Computed values

non-crystalline InGaZnO4 formed by cooling at 3 kelvin per picosecond, In atom (neighbours O at 2.04, 2.07, 2.09, 2.11 and 2.34 Å; nearest metal Zn at 3.04 Å; 3.65 Å from the defect) at an O vacancy holding one H (charge 0; as H on metal; the missing O was bonded to 1 In and 2 Ga; nearest metals Ga at 1.8 Å, Ga at 2.2 Å, In at 2.4 Å, In at 3.2 Å and In at 3.7 Å) by LAK on r²SCAN geometries (remark: not checked against measurements; a learned potential made the glass; it may ionize in a larger cell; the isotropic part lacks core polarization; this form is never the stable one in HSE06) => Fermi contact term for ¹¹⁵In 161 MHz, ¹¹⁵In hyperfine interaction along the principal axis of weakest coupling 159 MHz, ¹¹⁵In hyperfine coupling tensor principal component (intermediate in magnitude) 159 MHz, principal ¹¹⁵In hyperfine coupling constant of greatest magnitude 165 MHz